Simulation summary

| crystal | symmetry | functional | theoretical direct band gap [eV] |
|---|---|---|---|
| LiAuGa2Te4 | P-4m2 | HSE06 hybrid DFT | 0.48 |